Task: estimate the HSE06 on r²SCAN geometries result for an H atom (of a hydroxyl; nearest O at 0.966 and 2.39 Å; its O has Zn at 2.00 Å (which has 3 O), In at 2.20 Å (5 O), In at 2.36 Å (6 O)) at interstitial H (charge -1; as a hydroxyl; nearest metals Zn at 2.4 Å, In at 2.7 Å, In at 2.8 Å, Zn at 2.9 Å and In at 2.9 Å) in InGaZnO$_{4}$ in a low-density amorphous state at 4.75 g/cm³ (remark: such values missed their lab check, which had only other elements; a learned potential made the glass; metals trap two of the electrons, and in HSE06 such forms are almost never as stable as charge +1; includes a lasting rearrangement of the glass).
Answer: quadrupole coupling C_Q of ²H 0.306 MHz and field-gradient asymmetry η 0.02